Simulation summary

| crystal | space group | system | method | remark | migration barrier for Ca by vacancies along the easiest path, by HSE06 [eV] |
|---|---|---|---|---|---|
| CaMgMnO4 | Pmc21 | ion: Ca, by: vacancy, directions: 1 | a search for hops corrected in HSE06 (with a learned potential, which alone relaxed some or all structures) | here with no correction for the supercell's size | 0.62 |